Crystal & Symmetry & Method & Surface formation energy [J m⁻²] \\
\hline
ScRbTeSe(10$\bar{1}$1) & R3m & r2SCAN+rVV10 & 0.48 \\